DFT results

Formula	Space group	Case	Method	On-site force constant (stiffest axis, with all other atoms held) [eV/Å²]	On-site force constant (middle axis, with all other atoms held) [eV/Å²]	On-site force constant (softest axis, with all other atoms held) [eV/Å²]
4H-silicon carbide	-	O–Si defect pair (O$_\text{i}$–Si$_\text{C}$), 4H polytype, charge -2, Cs symmetry, atom: the defect's O, with 3 Si as neighbours	r²SCAN	28.8	21.3	13.5
m-hafnia	-	Ca–C defect pair (Ca$_\text{Hf}$–C$_\text{O}$), charge +2, at a 3-fold site of O, C1 symmetry, atom: the defect's C, with 2 O, 3 Hf and 1 Ca as neighbours	r²SCAN	50.1	39.2	8.97
α-aluminum oxide	R$\bar{3}$c	H–C defect pair (H$_\text{i}$–C$_\text{Al}$), charge 0, C3 symmetry, atom: the defect's C, with 1 H and 3 O as neighbours	r²SCAN	73.1	30.8	30.5
beta-Si3N4	P63/m	O on N's site next to P on Si's site, charge 0, Cs symmetry, atom: the defect's O, with 2 Si as neighbours	r²SCAN	46.2	16.1	7.58